Relaxed structures from a DFT study of a free-standing (101) film of 2 cation layers cut from tetragonal (P42/nmc) ZrO2; indexed on a 3.6 × 3.6 × 5.2 Å cell, with 4 × (O replaced by 2 F) on each face per 45 Å² cell

They can include metastable forms, forms that only their symmetry keeps from distorting, and reference structures, such as a clean host or a free molecule. Many lattices were held, and may come from another functional. Learned potentials proposed many of the starting structures, and made any amorphous part.

A film (16 F, 8 O and 8 Zr atoms), relaxed in r2SCAN+rVV10:
32
Lattice="7.1895 0 0 3.5947 6.3247 0 0 0 21.5" pbc="T T F"
F 1.75 1.398 7.043
F 4.207 4.451 7.017
F 9.264 6.271 7.724
F 6.449 2.859 8.061
O 8.889 3.622 8.456
F 6.613 6.017 8.452
F 3.983 2.143 8.675
Zr 3.405 4.695 8.687
Zr 1.921 1.575 8.911
O 0.414 0.261 9.109
Zr 5.836 1.319 9.301
Zr 7.318 4.409 9.458
F 5.188 4.235 9.73
O 8.903 5.693 10.067
O 7.405 2.423 10.293
F 2.9 3.276 10.663
F 2.653 0.681 10.766
O 5.229 1.584 11.352
O 7.205 4.607 11.563
F 3.754 5.992 11.702
Zr 8.838 5.876 12.14
F 4.894 3.845 12.249
Zr 6.925 2.558 12.383
Zr 3.39 2.338 12.541
O 1.47 1.664 12.791
Zr 5.544 5.764 12.81
O 3.694 0.353 13.149
F 9.507 4.194 13.062
F 6.194 0.959 13.529
F 6.734 3.928 13.856
F 4.014 2.684 14.295
F 4.72 5.677 14.483

A film (16 F, 8 O and 8 Zr atoms), relaxed in r2SCAN+rVV10:
32
Lattice="7.1895 0 0 3.5947 6.3247 0 0 0 21.9" pbc="T T F"
F 5.195 1.705 7.013
F 7.078 4.499 7.174
F 0.601 0.138 8.344
F 2.56 3.156 8.435
F 3.239 0.471 8.473
F 9.017 5.76 8.453
O 5.041 3.778 8.825
Zr 5.327 1.677 8.882
Zr 6.901 4.603 9.034
O 7.193 2.508 9.12
Zr 3.458 4.839 9.516
Zr 1.761 1.537 9.595
O 3.811 2.008 10.342
F 8.626 4.285 10.283
O 5.409 5.806 10.339
F 6.336 0.404 10.47
F 6.233 3.537 11.43
O 1.569 1.933 11.559
O 3.567 4.461 11.561
F 7.54 5.979 11.617
Zr 3.62 2.405 12.305
Zr 5.517 5.427 12.383
O 5.377 1.434 12.78
Zr 9.264 5.663 12.866
Zr 7.244 2.265 13.018
O 0.34 0.163 13.075
F 2.14 3.471 13.426
F 7.146 4.505 13.448
F 2.821 0.785 13.464
F 4.778 3.804 13.556
F 9.086 5.767 14.726
F 7.375 2.236 14.887

A film (16 F, 8 O and 8 Zr atoms), relaxed in r2SCAN+rVV10:
32
Lattice="7.1895 0 0 3.5947 6.3247 0 0 0 21.4" pbc="T T F"
F 5.437 1.459 7.001
F 1.752 2.06 7.528
F 7.755 4.299 7.472
F 3.076 4.358 7.514
F 0.178 0.289 8.441
F 3.424 0.26 8.357
F 5.431 3.792 8.368
Zr 5.415 1.433 8.868
Zr 7.187 4.632 9.227
Zr 1.849 1.449 9.294
Zr 3.634 4.575 9.285
O 3.78 2.403 9.583
O 7.002 2.392 9.827
F 8.983 3.569 9.784
O 8.976 5.887 9.828
O 5.396 5.681 9.987
O 7.19 4.597 11.416
F 7.199 0.381 11.621
O 1.991 1.558 11.576
O 3.612 4.389 11.575
O 5.212 1.548 11.818
Zr 7.144 2.502 12.105
Zr 8.953 5.703 12.118
Zr 5.399 5.646 12.18
Zr 3.578 2.519 12.532
F 3.563 0.16 13.036
F 5.57 3.689 13.044
F 8.814 3.662 12.959
F 7.243 1.886 13.87
F 9.515 5.915 13.888
F 4.837 5.97 13.939
F 3.556 2.494 14.399
